First-principles data

With scalar-relativistic r2SCAN, we obtain for a two-atom system of uncharged Cl and W in free space (different orbitals for different spins, lowest state found) a ⟨S²⟩(R = 0.3 Å) of 3.76, a ⟨S²⟩(R = 0.35 Å) of 3.76, a ⟨S²⟩(R = 0.4 Å) of 0.77, a ⟨S²⟩(R = 0.45 Å) of 0.76, a ⟨S²⟩(R = 0.5 Å) of 0.76 and a ⟨S²⟩(R = 0.6 Å) of 3.75. Calculations on an unsupported (10-10) film with a thickness of 0.76 nm, made of WC (P-6m2) (6 atomic layers thick, inequivalent surfaces, C termination on top) with DFT-r2SCAN (remark: this method missed its lab check on elements' work functions; magnetic here, unlike the bulk, perhaps spuriously) yield a (Φ_top + Φ_bottom)/2 of 5.39 eV.